Computed values

formula; symmetry; functional; result
Ca2AgNpO6; C2/m; r2SCAN; "calculated direct gap Eg^dir 0.63 eV; calculated band gap including spin-orbit coupling 0.60 eV"
InCrCl6; C2; HSE06; calculated direct gap Eg^dir 4.26 eV
MgFeO(BO3); Pnma; HSE06; calculated direct gap Eg^dir 3.49 eV
CsCaSbI6; P312; r²SCAN+rVV10; "calculated direct gap Eg^dir 2.73 eV; calculated band gap including spin-orbit coupling 2.38 eV"
Ra2PbTeO6; Fm-3m; HSE06; "calculated direct gap Eg^dir 4.02 eV; calculated band gap including spin-orbit coupling 2.59 eV; calculated SOC-corrected minimum direct gap 3.85 eV"
Ag2Co2GeO6; C2/m; HSE06; "calculated direct gap Eg^dir 3.53 eV; calculated band gap including spin-orbit coupling 3.00 eV"
Ca5Co2N6; C2/c; r2SCAN; calculated direct gap Eg^dir 0.52 eV
Na2NiH4; I4/mmm; HSE06; "calculated direct gap Eg^dir 2.77 eV; calculated band gap including spin-orbit coupling 2.75 eV"
Na3Bi2NpS6; C2/m; HSE06; calculated direct gap Eg^dir 2.21 eV
Cu6CoO8; Fm-3m; HSE06; calculated direct gap Eg^dir 0.46 eV
SrMgBiH; P4/nmm; HSE06; "calculated direct gap Eg^dir 1.45 eV; calculated band gap including spin-orbit coupling 0.41 eV; calculated SOC-corrected minimum direct gap 0.86 eV"
PN4H8Cl; Pbcn; r²SCAN+rVV10; calculated direct gap Eg^dir 5.42 eV
K2TcBr4Cl2; C2/m; HSE06; calculated direct gap Eg^dir 2.77 eV
Fr4CaMg3F12; R-3m; r2SCAN; "calculated direct gap Eg^dir 7.39 eV; calculated band gap including spin-orbit coupling 7.05 eV; calculated SOC-corrected minimum direct gap 7.05 eV"
Sn6SiO8; P63mc; GW (G0W0 from r²SCAN); "calculated direct gap Eg^dir 3.24 eV; Z(VBM) 0.78; QP weight at the CBM 0.80; calculated band gap including spin-orbit coupling 3.19 eV; calculated SOC-corrected minimum direct gap 3.23 eV"
FeP2O7; P21; HSE06; calculated direct gap Eg^dir 0.82 eV